Simulation summary

When O_i defect in amorphous In-Ga-Zn oxide, cation ratio In:Ga:Zn = 1:3:6 (charge -2, as an oxide ion, with O bonded to Ga at 1.93 Å, Zn at 2.02 Å, Zn at 2.03 Å, Zn at 2.22 Å) is calculated with DFT (r2SCAN) (remark: a learned potential made the glass), the largest harmonic vibrational wavenumber with only the defect atoms free to move is 496 cm-1 and the atoms-in-molecules (AIM) charge on that oxygen atom is -1.32 e.

We ran DFT (r2SCAN) on the nitrogen-on-oxygen substitutional defect in amorphous indium-gallium-zinc oxide (In:Ga:Zn molar ratio of 3:1:1) (charge -1, as a nitride ion, with N bonded to In at 2.12 Å, In at 2.20 Å, In at 2.27 Å, In at 2.31 Å, In at 2.49 Å) (remark: a learned potential made the glass) and found that its largest harmonic vibrational wavenumber with only the defect atoms free to move is 569 cm-1 and its atoms-in-molecules (AIM) charge on that nitrogen atom is -1.58 e.

When substitutional Cl on the O site in amorphous In-Zn-O (In:Zn = 1:3) (charge +1, as a chloride ion, with Cl bonded to In at 2.41 Å, Zn at 2.44 Å, Zn at 2.46 Å, Zn at 2.57 Å) is calculated with DFT (r2SCAN) (remark: a learned potential made the glass), the largest harmonic vibrational wavenumber with only the defect atoms free to move is 324 cm-1 and the atoms-in-molecules (AIM) charge on that chlorine atom is -0.64 e.

When F_i defect in amorphous In-Ga oxide, cation ratio In:Ga = 1:5 (total charge -1, fluoride configuration, F forming a 1.96 Å bond to Ga and a 2.23 Å bond to In) is calculated with DFT (r2SCAN) (remark: a learned potential made the glass), the largest harmonic vibrational wavenumber with only the defect atoms free to move is 396 cm-1 and the atoms-in-molecules (AIM) charge on that fluorine atom is -0.81 e.

When the fluorine-on-oxygen substitutional defect in amorphous indium-gallium-zinc oxide (In:Ga:Zn molar ratio of 3:2:1) (charge +1, as a fluoride ion, with F bonded to In at 2.19 Å, Ga at 2.25 Å, In at 2.35 Å, In at 2.45 Å) is calculated with DFT (r2SCAN) (remark: a learned potential made the glass), the largest harmonic vibrational wavenumber with only the defect atoms free to move is 333 cm-1 and the atoms-in-molecules (AIM) charge on that fluorine atom is -0.81 e.

When the fluorine-on-oxygen substitutional defect in amorphous indium-gallium-zinc oxide (In:Ga:Zn molar ratio of 1:2:1) (total charge +1, fluoride configuration, F forming a 1.87 Å bond to Ga and a 2.04 Å bond to Zn) is calculated with DFT (r2SCAN) (remark: a learned potential made the glass), the largest harmonic vibrational wavenumber with only the defect atoms free to move is 447 cm-1 and the atoms-in-molecules (AIM) charge on that fluorine atom is -0.78 e.

When F_i defect in amorphous In-Ga-Zn oxide, cation ratio In:Ga:Zn = 2:2:1 (charge -1, as a fluoride ion, with F bonded to In at 2.19 Å, Ga at 2.21 Å, In at 2.21 Å) is calculated with DFT (r2SCAN) (remark: a learned potential made the glass), the largest harmonic vibrational wavenumber with only the defect atoms free to move is 393 cm-1 and the atoms-in-molecules (AIM) charge on that fluorine atom is -0.81 e.

We ran DFT (r2SCAN) on O_i defect in amorphous In-Ga-Zn oxide, cation ratio In:Ga:Zn = 1:4:1 (charge -2, as an oxide ion, with O bonded to Ga at 1.90 Å, Ga at 1.92 Å, Zn at 1.93 Å) (remark: a learned potential made the glass) and found that its largest harmonic vibrational wavenumber with only the defect atoms free to move is 618 cm-1 and its atoms-in-molecules (AIM) charge on that oxygen atom is -1.31 e.